HSE06 run on BaLaTe2 (barium lanthanum telluride) [#166], (10-10) surface, 4.0 Å slab finished: calculated band gap = 0.0 eV